Formula  Symmetry  Case  Theory  Result
SnBiSe3  P21/m  -  r²SCAN+rVV10  cell volume per atom 27.6 Å3/atom
Li4SiGeTe6  Pmm2  2 + 2 superlattice  HSE  calculated E_g 0.68 eV